1. a free-standing (001) film of 6 cation layers cut from polar orthorhombic (Pca21) ZrO2, polar axis c, with 1 NH3 taken up on each face per 27 Å² cell, faces named by its polarization as cut: r²SCAN+rVV10 (remark: not checked against measurements; the film left that phase as it relaxed, and what it became depends on the search) mean bond length of NH3 bound to 1 cation (at the polarization's positive face) 2.36 Å, mean Bader charge of NH3 bound to 1 cation (at the polarization's positive face) 0.07 e, mean bond length of O bound to 2 cations (at the polarization's positive face) 1.99 Å, mean Bader charge of O bound to 2 cations (at the polarization's positive face) -1.25 e, mean bond length of O bound to 4 cations (at the polarization's positive face) 2.22 Å, mean Bader charge of O bound to 4 cations (at the polarization's positive face) -1.38 e
2. m-HfO₂ (110) slab in vacuum (P21/c, 8 cation layers), each surface carrying 1 added NH₃ per 38 Å²: r²SCAN+rVV10 (remark: not checked against measurements) mean bond length of NH3 bound to 1 cation (at the surface) 2.32 Å, mean Bader charge of NH3 bound to 1 cation (at the surface) 0.06 e, mean bond length of O bound to 2 cations (at the surface) 2.01 Å, mean Bader charge of O bound to 2 cations (at the surface) -1.28 e, mean bond length of O bound to 3 cations (at the surface) 2.10 Å, mean Bader charge of O bound to 3 cations (at the surface) -1.31 e